First-principles data

When interstitially incorporated Ir in amorphous LaAlO$_3$ (q = +3, average of the lowest-energy sites of the cells) is calculated with DFT-r2SCAN (remark: this method missed its lab check; a learned potential made the glass), the shortest Ir–X distance (X = any atom) is 1.94 Å.